Calculated properties

## non-crystalline InGaZnO4 formed by cooling at 3 kelvin per picosecond, O atom (bonded to 2 In and 2 Zn; 2.94 Å from the defect) at interstitial H (charge -1; as a hydroxyl; nearest metals Ga at 2.4 Å, Zn at 2.5 Å, Zn at 2.6 Å, In at 2.7 Å and In at 2.8 Å)
LAK on r2SCAN geometries results
remark: such values missed their lab check; a learned potential made the glass; metals trap two of the electrons, and in HSE06 such forms are almost never as stable as charge +1; includes a lasting rearrangement of the glass
quadrupole coupling C_Q of ¹⁷O: -1.43 MHz